r2SCAN+rVV10 run on SbAs3Te6 (space group P21/m) finished: electrons per atom (filled shells, Sb 5s) = 1.9, band centre from the valence band top (filled shells, Sb 5s) = -8.97 eV, electrons per atom (filled shells, Sb 5p) = 2.8, band centre from the valence band top (filled shells, Sb 5p) = -3.73 eV, electrons per atom (filled shells, As 4s) = 1.9, band centre from the valence band top (filled shells, As 4s) = -10.68 eV
r2SCAN+U run on indium titanium fluoride InTiF4 (space group C2/c) finished: mean spins with what they induce (Ti) = 1 μB
r2SCAN meta-GGA run on intermetallic ScMg2Pd3 (space group Cmmm) finished: mean Bader charge (Sc) = 1.61 e, mean Bader charge (Mg) = 1.58 e, mean Bader charge (Pd) = -1.59 e
r2SCAN meta-GGA run on intermetallic LaYCoCu (space group Amm2) finished: bulk modulus = 54 GPa
r2SCAN meta-GGA run on W2CuAl5 (space group P4/mmm) finished: states at Fermi level with spin-orbit coupling = 0.09 per eV per atom, cohesive energy with spin-orbit coupling = 4.79 eV/atom
r2SCAN meta-GGA run on intermetallic Ag6Zn6In (space group P6/mmm) finished: volume = 16 Å³ per atom
r2SCAN+rVV10 run on C10H10N4PtS4 (space group P-1) finished: mean electron mass = 6.50 electron masses
r2SCAN meta-GGA run on NiPd4AlP (space group P4/mmm) finished: mean Bader charge (Ni) = -0.07 e, mean Bader charge (Pd) = -0.45 e, mean Bader charge (Al) = 1.88 e, mean Bader charge (P) = -0.02 e
r2SCAN meta-GGA run on intermetallic FeNi5Pt6 (space group Immm) finished: states at the Fermi level per eV per atom of its element (Fe 3d) = 0.40, states at the Fermi level per eV per atom of its element (Ni 3d) = 1.26, states at the Fermi level per eV per atom of its element (Pt 5d) = 0.47
r2SCAN meta-GGA run on LaPtCuSn2 (space group P4/nmm) finished: reflectance (450 nm) = 45 %, reflectance (550 nm) = 49 %, reflectance (633 nm) = 49 %, reflectance (650 nm) = 49 %
r2SCAN meta-GGA run on intermetallic BaMgPdGa (space group R3m) finished: electrons per atom (filled shells, Ba 5p) = 6.0, band centre from the Fermi level (filled shells, Ba 5p) = -14.28 eV, electrons per atom (filled shells, Pd 4d) = 9.5, band centre from the Fermi level (filled shells, Pd 4d) = -3.07 eV, electrons per atom (filled shells, Ga 4s) = 1.5, band centre from the Fermi level (filled shells, Ga 4s) = -6.26 eV
r2SCAN meta-GGA run on intermetallic Hf3Rh2Pd (space group P4/mmm) finished: unscreened plasma energy of free electrons = 5.74 eV, least unscreened plasma energy over polarisations = 4.22 eV, lowest plasmon = 12.21 eV, plasmonic quality −ε1/ε2 at 633 nm = 0.64, sunlight absorbed by an opaque piece = 36 %, daylight through a 10 nm film = 50 %